Simulation summary

Crystal & Space group & Functional & Remark & Net moment [μB per atom] \\
\hline
CaPd2SeO6 & Cmmm & r2SCAN meta-GGA & - & 0.00 \\
K2NaMnH6 & Fm-3m & r2SCAN meta-GGA & the magnetic order is undecided & 0.20 \\
YRh(BO3)2 & C2/c & r2SCAN meta-GGA & - & 0.00 \\
Mg-Cr-Au compound Mg2CrAu & P21/m & r2SCAN meta-GGA & - & 0.00 \\
(H3O)Ru3O6(SO4)2 & R3m & r2SCAN+rVV10 & the magnetic order is undecided & 0.06 \\
ScGaO2 (scandium gallium oxide) & R-3m & r2SCAN meta-GGA & - & 0.00 \\
Cs23Ba3GdNi4F48 & P1 & r2SCAN+U & the magnetic order is undecided & 0.09 \\
Mg3Ti3O8 & C2/c & r2SCAN+U & - & 0.00 \\
PdRuMoO6 (palladium ruthenium molybdenum oxide) & P1 & r2SCAN meta-GGA & the magnetic order is undecided & 0.05 \\
Co7Ge & Im-3m & r2SCAN meta-GGA & - & 1.62 \\
AgNiO3 & Cmmm & r2SCAN meta-GGA & - & 0.00 \\
RbCo3Ru4O12 & Im-3 & r2SCAN meta-GGA & - & 0.00 \\
CaMn2As2 (calcium manganese arsenide) & I4/mmm & r2SCAN meta-GGA & - & 0.00 \\
Ho4Ga2AlSi2 & C2/m & r2SCAN meta-GGA & 4f moments left out; the magnetic order is undecided & 0.06 \\
Zn3Sb2P4 & I212121 & r2SCAN+rVV10 & - & 0.00 \\
Hf-Mo-Mn compound HfMo2Mn & C2 & r2SCAN meta-GGA & - & 0.00 \\